DFT-r2SCAN predicts that an O atom (neighbours Ga at 1.83 Å (which has 4 O), Ga at 1.85 Å (3 O), Zn at 1.97 Å (4 O); 2.92 Å from the defect) at an O vacancy (charge +1; the missing O was bonded to 1 In, 1 Ga and 2 Zn; nearest metals Ga at 1.8 Å, Zn at 2.0 Å, In at 2.5 Å, Zn at 2.6 Å and Ga at 3.2 Å) in amorphous 1:1:4 indium-gallium-zinc oxide (remark: not checked against measurements; a learned potential made the glass; this form is never the stable one in HSE06) has a contact hyperfine parameter for O-17 of -26.4 MHz, a smallest-magnitude principal component of the oxygen-17 hyperfine interaction of -14.7 MHz, an intermediate-magnitude principal value of the ¹⁷O hyperfine tensor of -14.9 MHz and a principal ¹⁷O hyperfine coupling constant of largest magnitude of -49.6 MHz.
LAK + defect scattering theory predicts that Ar incorporated on the Al sublattice in RuAl (ruthenium aluminide) (space group Pm-3m) (remark: not checked against measurements; may not be converged with the cell's size) has a specific residual resistivity (dilute limit) of 2.32 μΩ cm per at.%.
PBEsol ΔSCF on HSE06 geometries predicts that a Si atom (bonded to 3 O at 1.73 to 1.74 Å; 1.8 Å from the defect's centre; 3.2 Å into the amorphous SiO2 from the interface) at an O vacancy (charge -2; 3.1 Å into the amorphous SiO2 from the interface) in a stack of amorphous HfO2/amorphous SiO2 heterostructure (remark: atoms' shifts narrowly missed their lab check; one small model of the interface; the frozen core made Si's shifts 12% too large in test molecules) has a Si 2p binding energy shift arising from final-state effects, relative to the average line inside the amorphous SiO2 in the absence of the defect of -0.78 eV.
ωB97M-V//ωB97X-D3(BJ) predicts that the homogeneous gas-phase protolytic reaction between MoO2Cl2 and HCOOH producing MoO2(HCOO)Cl and HCl (remark: this method missed its lab check on transition metals' reaction enthalpies) has an enthalpy change from reactants to products at 298 K of 18.5 kJ/mol, a ΔG of reaction at 100 °C and 1 bar of 28.0 kJ/mol, a ΔG of reaction at 200 °C and 1 bar of 30.6 kJ/mol, a ΔG of reaction at 300 °C and 1 bar of 33.1 kJ/mol and a ΔG of reaction at 400 °C and 1 bar of 35.5 kJ/mol.
DFT-PBEsol predicts that the C54 TiSi2(001) / fcc Rh(111) junction (listed from the bottom up, matched at 1:3 surface cells, strained by up to 1.3%, close-packed rows parallel, with a the shortest axis and c the longest) (remark: the same calculation in r2SCAN missed its lab check; an idealized interface) has a work of adhesion Wad of the TiSi2 (lower)/Rh (upper) interface of 5.31 J/m².
HSE06 on r2SCAN geometries gives an O atom (bonded to 3 Ga; 2.30 Å from the defect) at interstitial H (charge -1; as a hydroxyl; nearest metals Ga at 2.4 Å, In at 2.5 Å, Ga at 3.0 Å, In at 3.3 Å and Ga at 3.3 Å) in amorphous In-Ga-Zn oxide (In:Ga:Zn = 1:2:1) (remark: such values missed their lab check; a learned potential made the glass; metals trap two of the electrons, and in HSE06 such forms are almost never as stable as charge +1; includes a lasting rearrangement of the glass) a ¹⁷O NMR quadrupolar coupling parameter C_Q of 6.27 MHz.
RPBE at r2SCAN's lattice gives the complex formed by N incorporated on the O sublattice and Sn incorporated on the Si sublattice in alpha-quartz silicon dioxide (q = 0, point group C1) a length of the defect's N-Si bond of 1.730 angstrom.
r2SCAN on r2SCAN+rVV10 geometries predicts that a Cl atom (bonded to Hf; one of 2 alike) of intact adsorbed HfCl4 on surface-hydroxylated m-ZrO2(-111) (4.5 OH_br/nm²) (adsorbate coverage of 0.75 per nm²) (remark: a bond of the surface opens) has a ground-state q_Bader(Cl) of -0.65 e, a Q_Bader of Cl (final state, incl. core-hole charge) of 0.09 e, a ΔN_Bader of the adsorbate (core-hole state minus ground state, overestimates charge transfer) of 0.20 and a range of initial-state Cl 2p3/2 core-level shifts among like atoms (max − min) of 0.29 eV.
ωB97M-V//ωB97X-D3(BJ) predicts that the dissociation of CFBr2I⁻ into CBr2I⁻ and F in the gas phase (remark: not checked against measurements) has a D(0 K) of 3.78 eV.
HISS gives the complex formed by Ge incorporated on the Si sublattice and a N vacancy defect in beta-silicon nitride (3-fold Si-coordinated N site, mean distance 1.73 Å, total magnetic moment 0 μB for q = +3 and 1 μB for q = +2) (remark: one charge is never the lowest (negative U); one vibration describes it poorly; such barriers missed their lab check, and real ones can be far lower) a ΔEb for e⁻ capture (Marcus), initial charge state +3 of 1.56 eV, a classical hole-capture energy barrier from the crossing of the configuration-coordinate curves, initial charge +2 of 0.09 eV and a Marcus activation energy for hole capture by the defect in charge state +2 of 0.11 eV.
PBE0-D3(BJ) gives gaseous BMe2Cl an electric dipole moment of 1.64 D, a HOMO level of -8.29 eV, a theoretical ΔE_HOMO-LUMO of 7.57 eV, a ZPE of 204.9 kJ/mol, a standard molar entropy at 298 K of 315 J/(mol K) and a harmonic frequency of the strongest IR band of 1102 cm⁻¹.
r2SCAN+rVV10 gives a shorted capacitor of tetragonal (P4mm) BaTiO3 (001) between Cr(001) electrodes (16 cation planes thick, ending in TiO2 below and BaO above, bcc Cr strained to fit the film, single domain, polarized away from the top interface, reached by spontaneous reversal from the opposite polarity, planes counted from the interface that the polarization points away from) (remark: not checked against measurements) an out-of-plane polar cation–anion displacement in cation layer 13 of 0.11 angstrom, an out-of-plane polar cation–anion displacement in cation layer 14 of 0.12 angstrom, an out-of-plane polar cation–anion displacement in cation layer 15 of 0.10 angstrom and an out-of-plane polar cation–anion displacement in cation layer 16 of 0.08 angstrom.
r2SCAN-D4//ωB97X-D3(BJ) gives the gas-phase dissociation GaMe(CF3) → Ga(CF3) + CH3 (remark: not checked against measurements) a bond dissociation energy at 0 K of 1.37 eV.
optB88-vdW//rev-vdW-DF2 predicts that the reaction Al(dmap)(CH3)2* → Al(dmap)(CH3)* + CH3* on Al/Ni-terminated NiAl(110) (dmap: 1-dimethylamino-2-propoxide) (remark: this method puts whole depositions too far uphill) has an energy change of the surface reaction, each species adsorbed on its own of 0.03 eV.
RPBE//PBE0-D3(BJ) gives the gas-phase reaction Al(N(CH3)2)2(EtCp) → Al(cyclo[C(CH2CH2)CHCHCHCH])(N(CH3)2) + HN(CH3)2 (remark: the same calculation in ωB97M-V missed its lab check on main-group barriers; a bond opens before this saddle, over an unknown barrier) a transition-state enthalpy relative to reactants at 298 K, one step of 131.6 kJ/mol.
optB88-vdW//rev-vdW-DF2 gives the dissociation of SiCl3OC(CH3)(CHC(CH3)(O))* into SiCl2OC(CH3)(CHC(CH3)(O))* and Cl* on Si-terminated PtSi(011) (lattice parameters b < a < c) (remark: the same calculation in rev-vdW-DF2 missed its lab check) an energy of the activated complex relative to the reactant in the gas phase of -1.80 eV.
a collision-limit estimate on ωB97M(2)//PBE0-D3(BJ) gives the gas-phase reaction TiEt → Ti + Et (remark: not checked against measurements; a ground state's spin is unsure) a log₁₀ of the upper-bound high-pressure-limit rate coefficient in s⁻¹ at 200 °C of -3.1, a log₁₀ of the upper-bound high-pressure-limit rate coefficient in s⁻¹ at 300 °C of 0.3 and a log₁₀ of the upper-bound high-pressure-limit rate coefficient in s⁻¹ at 400 °C of 2.7.
DFT-PBEsol predicts that an isolated Sn adatom on NH-terminated TiN(111) (1 ML NH on the sites of the next N layer) (no reaction with the surface) (remark: the same calculation in r2SCAN+rVV10 missed its lab check; the program warned about an electronic state; an idealized termination) has a binding energy relative to the free atom (positive = bound) of 2.85 eV.
B3LYP-D4/C-PCM with no outer waters gives aqueous [Ru(C7H3NO4)(H2O)3]⁺ (distorted octahedral, doublet, ligand bound by 2 carboxyl O and 1 ring N; ligand, in any protonation state: dipicolinate) a d(Ru–N_ring) of 1.967 angstrom, a Ru–O_carboxyl bond distance of 2.036 angstrom, a distance from Ru to the nearest coordinated water oxygen of 2.078 angstrom and a Ru–H2O bond length (max) of 2.116 angstrom.
DFT-HSE06 predicts that LuPt2B (space group P6222) (r2SCAN structure) has a Sharvin conductance per unit area through the (0001) plane of 0.121 ×10¹⁵ S/m², a Sharvin conductance per unit area through the (10-10) plane of 0.113 ×10¹⁵ S/m², a Sharvin conductance per unit area through the (11-20) plane of 0.111 ×10¹⁵ S/m² and a Sharvin conductance per unit area through the (10-11) plane of 0.121 ×10¹⁵ S/m².
ωB97M-V//ωB97X-D3(BJ) gives gaseous In(dmp) (name: (3-dimethylaminopropyl)indium) an energy change on structural relaxation of the cation after vertical ionization of -0.21 eV.
LAK on r2SCAN geometries predicts that an In atom (bonded to 6 O at 2.07 to 2.63 Å) in amorphous In-Ga-Zn oxide (In:Ga:Zn = 2:1:1) (defect-free, quenched sample 5) (remark: such values missed their lab check, which had only other elements; a learned potential made the glass) has a ¹¹⁵In NQCC (C_Q) of -226 MHz.
HSE06 on r2SCAN+rVV10 geometries gives HfO2 with the monoclinic P21/c structure, La acceptors on 6.25% of the cation sublattice, O-site vacancies (1.56%) providing charge compensation (fully relaxed, single Hf30La2O63 SQS) (remark: not checked against measurements) a highest occupied energy level vs. that of the polar Pca2_1 polymorph, aligned on the anions of 0.00 eV and a CBM position referenced to the CBM of the polar Pca21 phase, using anion alignment of 0.09 eV.
ωB97M-V//ωB97X-D3(BJ) predicts that formation of the O⁺ fragment ion from gaseous HOCO⁺ by neutral loss of C(OH) (parent molecule: hydroxyformyl radical) (remark: not checked against measurements) has a D(0 K) of 12.39 eV.